First-principles data

Al3B2N3P2 (R3m); DFT (PBEsol); cell volume per atom: 11.2 Å^3/atom
Mg3AuAl3Si2 (P-62m); rVV10; N(E) within ~0.2 eV of EF: 0.297 states/eV per atom
BeLiP (R-3m); PBEsol+D3(BJ); CBM effective mass: 0.32 m_e
Ti2SiMoC4 (P3m1); hybrid DFT (HSE06); cell volume per atom: 12.1 Å^3/atom
AuH2Na (R-3m); DFT (r2SCAN); cell volume per atom: 14.3 Å^3/atom
Mg2SiO4 (P-3m1); vdW-DF-cx; calculated band gap Eg: 4.87 eV; vs lab value: Mg2SiO4 (forsterite, Pnma): band gap = 7.8 eV
Rb2AuF (R-3m); DFT (PBEsol) (remark: without LO-TO splitting); highest phonon wavenumber at q = 0 (without LO–TO splitting): 165 cm^-1
WH (P63/mmc), -3% biaxial strain in the (0001) plane; DFT (r2SCAN); unit-cell edge length a: 2.840 Å; lattice parameter c: 4.840 Å; density ρ: 18.16 g/cm3; avg. NN distance rNN: 2.038 Å; smallest first-neighbour distance of tungsten: 2.038 Å; maximum distance from W to its first-shell neighbors: 2.038 Å
Ca3Ge4Sr (Cm), +1% [100] uniaxial strain; DFT (r2SCAN); lowest q = 0 optical phonon frequency ν_opt (minus sign if imaginary): 83.42 cm^-1
B3GaN3P (R3m); hybrid DFT (HSE06) (remark: without LO-TO splitting); highest phonon wavenumber at q = 0 (without LO–TO splitting): 1201 cm^-1
AgAuLa2O6 (Pm); DFT (PBEsol); formation enthalpy: -1.92 eV atom⁻¹
Rb2K2Sr3CaSb4 (Fmm2); DFT (r2SCAN); cell volume per atom: 44.1 Å^3/atom
Cl5ORb2W (I4mm), +1.5% [001] uniaxial strain; DFT (r2SCAN); mean transverse strain ε_trans: -0.430 %
pyrochlore Lu2O7Ti2, external pressure of 4.5 GPa; HSEsol; calculated band gap Eg: 4.27 eV
BaK2S2Se2Sn (C2); DFT (PBEsol); lowest q = 0 optical phonon frequency ν_opt (minus sign if imaginary): -34.59 cm^-1
HfWVN3 (Imm2); DFT (PBEsol); cell volume per atom: 10.5 Å^3/atom